With DD-PBE0, we obtain for He_i^{×} in Fr2NbSeBr5 [I4mm] (36-atom cell) a calculated maximum bandgap in the neighbourhood of the Fermi energy of 3.248 eV and a calculated energy separation between the highest filled and lowest empty states of 3.248 eV.

Calculations on Si_Ga in CuAu-ordered GaP0.5As0.5 (under +1% of biaxial strain in the (001) plane, 12.5% Si) with DFT (PBEsol) yield a unit-cell edge length a of 3.962 angstrom, a c-axis length of 5.465 angstrom, an average distance from the dopant site to its 4 nearest neighbors of 2.371 angstrom and a relative change in volume per atom of -0.551 %.

Calculations on Sb_Ge^{×} in Ti5Ge2Sb [I4/mcm] (32-atom cell) with HSE06 hybrid DFT yield a density of states within about 0.4 eV of the Fermi energy of 0.637 states/eV per atom.

Calculations on half-Heusler MgCuSb(1 1 0) (6.5 Å film) with r2SCAN meta-GGA yield a density of states within about 0.2 eV of the Fermi energy of 0.269 states/eV per atom.

Calculations on Sr4CaCdN2Bi2 [P4/mmm] with BEEF-vdW yield a formation energy from the elements of -0.8 eV atom⁻¹.

Calculations on MoCo2Al(1 1 0) [P4/mmm] (5.7 Å film) with HSE06 hybrid DFT yield a calculated bandgap energy of 0.0 eV.

Calculations on MgPbSnS3 [P3m1] with DFT (PBEsol) yield a mean atomic volume of 22 Å³ per atom.

Calculations on Ru4NiSi5(1 0 0) [C2/m] (17.6 Å film) with HISS yield a density of states within about 0.2 eV of the Fermi energy of 0.305 states/eV per atom.

With HSE06 hybrid DFT, we obtain for MgCu2SiTe4 [I-42m] a calculated maximum bandgap in the neighbourhood of the Fermi energy of 1.558 eV and a calculated energy separation between the highest filled and lowest empty states of 1.558 eV.

With rev-vdW-DF2, we obtain for Sc2Ru3Al(1 0 0) [Cmmm] (8.7 Å film) a calculated bandgap energy of 0.0 eV.

With r2SCAN meta-GGA, we obtain for a film with its surfaces parallel to the (110) planes of HfCu2In (about 9 Å thick, with Ni for the outermost Cu) a work function Φ of 4.2 eV.

With HSE06 hybrid DFT, we obtain for FrK2H3(11-20) [P-3m1] (8.3 Å film) a calculated bandgap energy of 3.1 eV.

Calculations on V8W(1 0 1) [I4/mmm] (8.5 Å film) with r2SCAN meta-GGA yield a calculated bandgap energy of 0.0 eV.

Calculations on VAu3 [Pm-3m] with OFR2 yield a net spin moment of 0.9 μB per atom.

Calculations on Pt3Pd2(1 1 0) [I4/mmm] (5.8 Å film) with N12 yield a work function Φ of 5.1 eV.

With DFT (PBEsol), we obtain for Pd_In^{×} in Ti2Pd2InSb [Fdd2] (24-atom cell, from the pure elements) a defect formation energy of 1.7 eV.